Computed values

Crystal & Space group & System & expt. & Theory & Remark & Result \\
\hline
3R delafossite CuYO2 & - & ε_biax = -1.2% in the (10-10) plane & unstrained CuYO2 (phase not stated): optical gap = 3.5 eV & mTASK & - & calculated band gap 3.69 eV \\
VNi2S6 & C2/m & - & - & HSE12s & - & net moment 0.11 μB/atom \\
W4S3Se5 & Pm, no. 6 & ε_biax = +0.8% in the (001) plane & - & rev-vdW-DF2 & - & calculated band gap 0.87 eV \\
RhKSe2 & R-3m, no. 166 & uniaxial [0001] strain of -1% & - & mBJ & - & mean electron mass 0.45 m_e \\
ScMnAsO & P4/nmm & spins parallel & - & DFT-r2SCAN & - & calculated band gap 0.00 eV \\
InGa3P4 & P-4m2 & on the lattice of InAl3P4 & - & DFT (LDA) & doubtful & mean electron mass 0.09 m_e \\
CaAs & F-43m, no. 216 & - & - & MS-PBEl & - & density of states within about 0.2 eV of the Fermi level 3.778 states/eV per atom; mean Fermi velocity 0.798 10⁵ m/s; energy relative to the P-62m structure 898.0 meV/atom \\
GaMg & C2/m, no. 12 & uniaxial [001] strain of -0.8% & - & DFT-r2SCAN & - & longest distance from Mg to its first shell of neighbours 3.315 Å; mean transverse strain 0.238 % \\